Computed values

GGA-PBEsol gives Ag2AlF5 (P4/mmm) (remark: doubtful) a hole effective mass (harmonic mean over directions) of 2.232 m_0.
r2SCAN+D3(BJ) predicts that Bi2InSbS6 (Cm) has a hole effective mass (harmonic mean over directions) of 0.949 m_0.